| Crystal | Symmetry | Method | Formation energy per atom [eV per atom] |
|---|---|---|---|
| MoSn2S2Se4 | P-3m1 | rev-vdW-DF2 | -0.36 |